Simulation summary

NiSi(010) (clean surface, Pnma indexing, b = shortest axis), surface Si atom (bonded to 4 Ni and Si, and to Cl of the adsorbate; level with the adsorbate-free surface's top heavy atom; one of 2 alike) beside reacted Si2Cl6 (split into Cl4Si2 (on Ni and Si) and 2 × Cl (on Si)), at a coverage of 0.89/nm² by r2SCAN+rVV10 (remark: the thin slab distorts; the surface is metastable, as it has a lower form; other products may be lower) → shortest Si–Ni bond length 2.22 Å, max. Si-Ni bond distance 2.35 Å, Si-Si bond distance 2.55 Å, substrate–adsorbate bond distance d(Si–Cl) 2.35 Å